In at the [1-10] Σ11 (113) symmetric tilt grain boundary in bcc Mo, solute swapped for a Mo atom 2.7 Å from the plane of the boundary, one per 0.99 nm² of boundary area by DFT-r2SCAN (remark: this method missed its lab check) -> segregation energy from a substitutional site in bulk Mo (negative if bound) -0.55 eV
reaction in water in which H2O2, acting with NH3, oxidizes the Si–Ge bond of SiH(GeH3)2-GeH3 (a molecular model of SiGe), multi-step oxidation pathway, 3 extra explicit waters, 1 mol L⁻¹ pre-associated etchant by ωB97M-V/SMD//B3LYP-D4 (remark: this method missed its lab check; ωB97M-V's barriers for Ge and SiGe are far above those from measured etch rates) -> gas-phase electronic part of the Gibbs energy barrier at 25 °C 35.7 kJ/mol, continuum solvation part of the Gibbs energy barrier at 25 °C -6.8 kJ/mol, zero-point part of the Gibbs energy barrier at 25 °C 2.0 kJ/mol, thermal enthalpy part of the Gibbs energy barrier at 25 °C 2.4 kJ/mol, entropic (-TΔS) part of the Gibbs energy barrier at 25 °C 50.5 kJ/mol
otherwise clean Si0.5Ge0.5(001)-2×1, strained to the lattice of Si (−2.0%), reaction SiHCl2* → SiHCl* + Cl* (decomposition of an adsorbed fragment; the group's Cl moves to a surface Si atom that is three or more bonds from its site, and its Si atom bonds to a surface Si atom that is two bonds from its site) at the two atoms of one dimer (Si-SiHCl2 and Si-H), 2.36 nm² cell by rev-vdW-DF2//r2SCAN+rVV10 (remark: not checked against measurements; a state with two lone dangling bonds may have a lower, spin-polarized form; one random arrangement of the alloy) -> reaction energy -0.29 eV
gaseous Mg(iPr-amd)2, name: bis(N,N'-diisopropylacetamidinato)magnesium by binary-encounter-Bethe (BEB) theory on G0W0 levels//ωB97X-D3(BJ) (remark: this method missed its lab check) -> peak total electron-impact ionization cross section 58.6 Å²